First-principles data

Zn3CdS3Se in Cm, #8, +1.6% biaxial strain in the (001) plane; r2SCAN (remark: without LO-TO splitting); highest optical phonon frequency at Γ 317 cm-1